Simulation summary

| compound | space group | method | G0W0 quasiparticle lifetime of electrons 2 eV above the Fermi level [fs] | mean free path for inelastic scattering of 2 eV electrons at the G0W0 level [nm] | mean free path for inelastic scattering of 5 eV electrons at the G0W0 level [nm] | hot-hole lifetime at 2 eV (G0W0) [fs] | G0W0 hole inelastic mean free path at 2 eV [nm] |
|---|---|---|---|---|---|---|---|
| PdLi$_{2}$ | P6/mmm | G₀W₀@r2SCAN | 4.6 | 4.1 | 1.2 | 10.6 | 3.4 |